Simulation summary

Q: What does LAK on r2SCAN geometries give for an O atom (bonded to 2 Ga and 1 Zn; 3.08 Å from the defect) at interstitial H (charge +1; as a hydroxyl; nearest metals Zn at 2.5 Å, Zn at 2.6 Å, Ga at 3.3 Å, Zn at 3.4 Å and In at 3.4 Å) in low-density amorphous structure of InGaZnO4 at 5.24 grams per cubic centimetre (remark: such values missed their lab check; a learned potential made the glass; includes a lasting rearrangement of the glass)?
A: The quadrupole coupling C_Q of ¹⁷O is 5.28 MHz.

Q: What does LAK on r2SCAN geometries give for an O atom (bonded to 3 In and 1 Zn; 3.11 Å from the defect) at an O vacancy holding one H (charge -1; as H on metal; the missing O was bonded to 3 In; nearest metals In at 1.7 Å, In at 1.9 Å, In at 2.3 Å, Zn at 3.0 Å and In at 3.8 Å) in amorphous oxide of In and Zn in the atomic ratio 5:1 (remark: such values missed their lab check; a learned potential made the glass; it may ionize in a larger cell; metals trap two of the electrons, and in HSE06 such forms are almost never as stable as charge +1)?
A: The quadrupole coupling C_Q of ¹⁷O is 0.86 MHz.

Q: What does HSE06 on r2SCAN geometries give for an O atom (bonded to 3 Ga; 3.35 Å from the defect) at an O vacancy holding two H (charge +2; as one H on metal and a hydroxyl; the missing O was bonded to 2 Ga and 1 Zn; nearest metals Ga at 1.8 Å, Ga at 2.1 Å, Zn at 2.5 Å, Ga at 2.9 Å and Ga at 3.1 Å) in amorphous oxide of Ga and Zn in the atomic ratio 5:1 (remark: such values missed their lab check; a learned potential made the glass)?
A: The quadrupole coupling C_Q of ¹⁷O is 4.65 MHz.

Q: What does LAK on r2SCAN geometries give for an O atom (bonded to 2 In and 1 Ga at 1.82 to 2.09 Å) in amorphous InGaZnO_x (In/Ga/Zn molar ratio 3/1/1) (defect-free, melt-quenched sample 7) (remark: such values missed their lab check; a learned potential made the glass)?
A: The quadrupole coupling C_Q of ¹⁷O is 4.66 MHz.

Task: estimate the LAK on r2SCAN geometries result for an O atom (bonded to 1 Ga and 3 Zn; 2.62 Å from the defect) at an O vacancy (charge +2; the missing O was bonded to 1 In and 3 Zn; nearest metals Zn at 1.9 Å, Zn at 2.4 Å, Zn at 2.4 Å, In at 2.6 Å and Zn at 3.1 Å) in amorphous In-Ga-Zn oxide (In:Ga:Zn = 2:1:2) (remark: such values missed their lab check; a learned potential made the glass).
Answer: quadrupole coupling C_Q of ¹⁷O 3.10 MHz

Task: estimate the LAK on r2SCAN geometries result for an O atom (bonded to 4 In; 3.99 Å from the defect) at interstitial H (charge -1; as H on metal; nearest metals In at 1.8 Å, In at 1.9 Å, Zn at 2.6 Å, In at 3.2 Å and Zn at 3.5 Å) in amorphous oxide of In and Zn in the atomic ratio 2:1 (remark: such values missed their lab check; a learned potential made the glass; usually not the lowest form at this charge).
Answer: quadrupole coupling C_Q of ¹⁷O -1.26 MHz

Q: What does DFT (r2SCAN) give for an O atom (neighbours Zn at 1.94 Å (which has 4 O), Zn at 1.99 Å (4 O), Zn at 2.06 Å (4 O), Zn at 2.07 Å (4 O); 3.94 Å from the defect) at an O vacancy (charge 0; the missing O was bonded to 4 Zn; nearest metals Zn at 1.2 Å, Zn at 1.5 Å, Zn at 2.6 Å, Zn at 3.0 Å and Zn at 3.0 Å) in amorphous oxide of In and Zn in the atomic ratio 1:3 (remark: such values missed their lab check; a learned potential made the glass; it may ionize in a larger cell; includes a lasting rearrangement of the glass)?
A: The quadrupole coupling C_Q of ¹⁷O is 2.85 MHz and the field-gradient asymmetry η is 0.70.

Task: estimate the DFT (r2SCAN) result for an O atom (bonded to 2 In and 2 Ga; 2.70 Å from the defect) at interstitial H (charge -1; as H on metal; nearest metals Ga at 1.7 Å, In at 2.2 Å, In at 2.8 Å, Ga at 2.9 Å and Ga at 3.1 Å) in amorphous oxide of In and Ga in the atomic ratio 2:1 (remark: such values missed their lab check; a learned potential made the glass; the structure isn't a minimum in HSE06; usually not the lowest form at this charge; the sign means little, as η is near 1).
Answer: quadrupole coupling C_Q of ¹⁷O 2.91 MHz and field-gradient asymmetry η 0.96

Task: estimate the LAK on r2SCAN geometries result for an O atom (bonded to 1 In and 3 Ga; 3.17 Å from the defect) at interstitial H (charge +1; as a hydroxyl; nearest metals Ga at 2.5 Å, In at 2.6 Å, Ga at 2.6 Å, In at 2.6 Å and Ga at 2.7 Å) in amorphous oxide of In and Ga in the atomic ratio 1:5 (remark: such values missed their lab check; a learned potential made the glass; the sign means little, as η is near 1).
Answer: quadrupole coupling C_Q of ¹⁷O -4.08 MHz

Task: estimate the DFT (r2SCAN) result for an O atom (bonded to 2 In and 1 Ga; 3.31 Å from the defect) at interstitial H (charge -1; as a hydroxyl; nearest metals Ga at 2.4 Å, Ga at 2.4 Å, Ga at 2.5 Å, Ga at 2.7 Å and In at 2.9 Å) in amorphous oxide of In and Ga in the atomic ratio 1:2 (remark: such values missed their lab check; a learned potential made the glass; metals trap two of the electrons, and in HSE06 such forms are almost never as stable as charge +1; includes a lasting rearrangement of the glass).
Answer: quadrupole coupling C_Q of ¹⁷O 4.87 MHz and field-gradient asymmetry η 0.82

Task: estimate the LAK on r2SCAN geometries result for an O atom (bonded to 3 Ga at 1.84 to 1.94 Å) (the 3rd highest in coupling of 3 such) in Ga2O3 in the amorphous state (defect-free, melt-quenched sample 5) (remark: such values missed their lab check; a learned potential made the glass).
Answer: quadrupole coupling C_Q of ¹⁷O -4.55 MHz

Q: What does HSE06 on r2SCAN geometries give for an O atom (bonded to 2 In and 2 Zn; 3.38 Å from the defect) at an O vacancy with one H 2.5 Å away (charge -1; as H on metal; the missing O was bonded to 1 In and 3 Zn; the metals nearest to the vacant site are In at 1.6 Å, Zn at 1.8 Å, Zn at 1.8 Å, Zn at 2.1 Å and In at 3.4 Å) in amorphous In-Zn oxide (In:Zn = 1:2) (remark: such values missed their lab check; a learned potential made the glass; it may ionize in a larger cell; metals trap two of the electrons, and in HSE06 such forms are almost never as stable as charge +1)?
A: The quadrupole coupling C_Q of ¹⁷O is -3.70 MHz.

Q: What does HSE06 on r2SCAN geometries give for an O atom (bonded to 2 In and 2 Zn; 3.12 Å from the defect) at an O vacancy with one H 2.0 Å away (charge -1; as H on metal; the missing O was bonded to 1 In, 1 Ga and 1 Zn; the metals nearest to the vacant site are Zn at 1.6 Å, Ga at 1.7 Å, In at 2.3 Å, Zn at 3.4 Å and In at 3.4 Å) in amorphous In-Ga-Zn oxide (In:Ga:Zn = 5:1:6) (remark: such values missed their lab check; a learned potential made the glass; it may ionize in a larger cell; metals trap two of the electrons, and in HSE06 such forms are almost never as stable as charge +1)?
A: The quadrupole coupling C_Q of ¹⁷O is 3.31 MHz.

Q: What does LAK on r2SCAN geometries give for an O atom (bonded to 1 In and 2 Ga; 3.78 Å from the defect) at an O vacancy (charge +2; the missing O was bonded to 3 Ga; nearest metals Ga at 2.2 Å, Ga at 2.2 Å, Ga at 2.8 Å, Ga at 2.9 Å and Ga at 3.5 Å) in amorphous oxide of In and Ga in the atomic ratio 1:1 (remark: such values missed their lab check; a learned potential made the glass)?
A: The quadrupole coupling C_Q of ¹⁷O is 4.30 MHz.

Task: estimate the HSE06 on r2SCAN geometries result for an O atom (neighbours Zn at 1.94 Å (which has 4 O), Zn at 1.99 Å (4 O), Zn at 2.10 Å (5 O), In at 2.15 Å (6 O); 3.1 Å from the defect) at an O vacancy (charge +2; the missing O was bonded to 4 Zn; nearest metals Zn at 2.2 Å, Zn at 2.2 Å, Zn at 2.3 Å, Zn at 2.6 Å and In at 2.9 Å) in amorphous In-Zn oxide (In:Zn = 1:5) (remark: such values missed their lab check; a learned potential made the glass).
Answer: quadrupole coupling C_Q of ¹⁷O 2.39 MHz and field-gradient asymmetry η 0.57

Q: What does LAK on r2SCAN geometries give for an O atom (bonded to 2 Ga and 2 Zn at 1.87 to 2.05 Å) in amorphous In-Ga-Zn oxide (In:Ga:Zn = 1:3:6) (defect-free, quenched sample 7) (remark: such values missed their lab check; a learned potential made the glass; the sign means little, as η is near 1)?
A: The quadrupole coupling C_Q of ¹⁷O is 3.37 MHz.